{"compound": "Sb2Sr", "space_group": "P2_1/m", "method": "r²SCAN", "volume [Å³ per atom]": 32.6}
{"compound": "MnO4Pb2", "space_group": "P4_2/mbc", "method": "r²SCAN", "density [g/cm³]": 8.22, "energy above competing phases [meV/atom]": 36, "cohesive energy [eV/atom]": 4.47}
{"compound": "As6Fe5Ni", "space_group": "C2/m", "method": "r²SCAN", "lead of parallel spins over the best other order [meV per magnetic atom]": -89}
{"compound": "TlSmSe2", "space_group": "R-3m", "method": "GGA-PBE", "formation energy [eV per atom]": -1.39}
{"compound": "LaPtSb", "space_group": "F-43m", "method": "r2SCAN+rVV10", "density [g/cm³]": 9.59, "energy above competing phases [meV/atom]": 55, "cohesive energy [eV/atom]": 5.65}
{"compound": "CeO6Sc2Sr", "space_group": "Pmc2_1", "system": "U: 5, valence: 4", "method": "r2SCAN+U, with Ce⁴⁺ and U = 5 eV", "position of the lowest empty 4f level by r2SCAN+U [eV]": 2.3}
{"compound": "NaO6OsPr2", "space_group": "P2_1/c", "method": "r²SCAN", "density [g/cm³]": 7.42, "energy above competing phases [meV/atom]": -38}
{"compound": "cubic perovskite sodium magnesium fluoride", "method": "r²SCAN", "electronic permittivity by r2SCAN": 1.87}
{"compound": "Ag3ClCrO4", "space_group": "P4/nmm", "method": "r2SCAN+rVV10", "calculated band gap [eV]": 1.24}
{"compound": "MgPH2Br", "space_group": "P2221", "method": "r²SCAN", "volume [Å³ per atom]": 22.6}
{"compound": "Cs2HfO3", "space_group": "Cmcm", "method": "HSE", "calculated least direct gap [eV]": 4.65}
{"compound": "manganese(II) nitride (Mn3N2)", "space_group": "P6_3/mmc", "method": "r²SCAN", "volume [Å³ per atom]": 11.7}
{"compound": "Cl3FeMgO", "space_group": "P2_1/m", "method": "r2SCAN+U+rVV10", "largest atomic moment [μB]": 3.84, "magnetisation [T]": 0.00, "lead of parallel spins over the best other order [meV per magnetic atom]": -76}
{"compound": "Fe2K3S4", "space_group": "P1", "method": "r²SCAN", "net magnetic moment [μB per atom]": 0.00}
{"compound": "cryolite-type sodium hexafluoroscandate", "method": "HSE", "calculated band gap [eV]": 9.32}
{"compound": "Li2FeGeO4", "space_group": "Pmn21", "method": "r2SCAN+U", "formation energy [eV per atom]": -2.04}